Calculated properties

1. AgZnPS₄ (I4̄), As substituting for P (As(P)), 1 in every 5 substituted: SevenNet-l3i5 (machine-learned potential) substitution energy 0.94 eV
2. Hf₂ZrTiO₈ (C2/m), neutral Zr-on-Hf antisite defect (Zr(Hf)), 36-atom cell, μi = μi(pure element): DFT-HSE06 (remark: doubtful: it includes the strain energy of another functional's geometry) formation enthalpy 0.39 eV
3. CsCNSe (Pnma), (010) surface, 12.7 Å film: HSE12 calculated band gap Eg 5.00 eV
4. Sc₅In₃N₈ (P2/m), neutral Sc monovacancy (V(Sc)) (site 2 of 4), 32-atom cell, μi = μi(pure element): DFT-r2SCAN formation enthalpy 9.83 eV
5. scheelite-type LuVO₄, Ag substituting for Lu (Ag(Lu)), 1 in every 8 substituted: DFT-PBEsol substitution energy 11.26 eV
6. RbPdF₆(112̄0) slab (R3̄m), slab thickness = 3.9 Å: vdW-DF3-opt1 DOS near EF (about ±0.2 eV) 1.738 states/eV per atom
7. Ca₄GeTe₄Se (I4): DFT-HSE06 formation energy -1.51 eV atom⁻¹
8. Hf₂PtS₃Se₃, 2D sheet: HISS ionization energy 6.61 eV
9. Ba2InO3F (P4/nmm), (100) surface, 4.2 Å film: DFT-HSE06 calculated lowest direct bandgap 3.082 eV
10. YLu₂Sc₃Pd₆ (Immm): vdW-DF-cx (remark: doubtful: it includes the strain energy of another functional's geometry) formation energy -0.88 eV atom⁻¹
11. LaSc3O6 (R3), neutral Cu interstitial, 40-atom cell: DFT-HSE06 calculated widest DOS gap near the Fermi level EF 3.374 eV, calculated HOMO-LUMO gap 1.303 eV, net magnetic moment of the simulation cell (spin only) 1 Bohr magnetons, maximum atom-resolved spin moment 0.276 Bohr magnetons
12. MnFe5GeGa (Amm2): DFT-PBEsol mean atomic volume 11.4 Å3/atom
13. Pt₂Ag₇ (P6̄2m): LAK DOS near EF (about ±0.4 eV) 0.313 states/eV per atom
14. KNa2SbCl6 (R3): DFT-HSE06 calculated widest DOS gap near the Fermi level EF 4.531 eV, calculated HOMO-LUMO gap 4.531 eV
15. YTaCo₄B₄ (P4/mmm), neutral B monovacancy (V(B)) (5-fold site), 40-atom cell, μi = μi(pure element): DFT-r2SCAN formation enthalpy 3.26 eV
16. CuMnBr₆ (C2/m), Ag substituting for Cu (Ag(Cu)), 1 in every 4 substituted: DFT-HSE06 net magnetic moment of the simulation cell (spin only) 14 Bohr magnetons, maximum atom-resolved spin moment 3.652 Bohr magnetons
17. Zr₄AsSeS₄ (Cm): DFT-r2SCAN mean atomic volume 21.9 Å3/atom
18. hexagonal GeSb₄Te₇ (P3̄m1), W substituting for Sb (W(Sb)) (site 2 of 2), 1 in every 16 substituted: MS-B86bl net magnetic moment of the simulation cell (spin only) 2.998 Bohr magnetons, maximum atom-resolved spin moment 1.757 Bohr magnetons
19. Mg₂Sc₂Pt₃ (R3̄m): SevenNet-0 (machine-learned potential) mean atomic volume 19.1 Å3/atom
20. Ti5NbIr6 (Immm), neutral Ti vacancy (next to 8 Ir, 2 Nb and 2 Ti), 24-atom cell: r2SCAN+SOC DOS near EF (about ±0.4 eV) 0.615 states/eV per atom
21. PtPd₂Cu(0 0 1) slab (Cmcm), slab thickness = 3.8 Å: r2SCAN+D3(BJ) specific surface energy 2.21 J m⁻²
22. Tl₅In₃C₆ (Pm): DFT-PBEsol formation energy 1.34 eV atom⁻¹
23. CuBiIn₄Se₈ (R3m), neutral Se monovacancy (V(Se)) (next to 1 Cu and 3 In), 28-atom cell, μi = μi(pure element): SevenNet-l3i5+D3(BJ) (machine-learned potential) formation enthalpy 1.73 eV
24. PdAu₂Sn₂ (C2/c): PET-OMat-S (machine-learned potential) min. optical phonon freq. at Γ (imag. as negative) 27.41 cm-1